Computed values

Formula	Symmetry	Method	Remark	Average altermagnetic splitting ⟨ΔE⟩ from HSE06 [eV]
titanium(III) oxyfluoride	#33	a test of r²SCAN+U's magnetic order (no splitting calculated)	-	0.000
LiLa2RuO6	#86	a study of an altermagnet's splitting in HSE06 (with r²SCAN's k-mesh correction)	from a coarse k-mesh	0.017
KCoMnF7	#74	a test of r²SCAN+U's magnetic order (no splitting calculated)	-	0.000
KMnAs	#129	a test of r²SCAN+rVV10's magnetic order (no splitting calculated)	-	0.000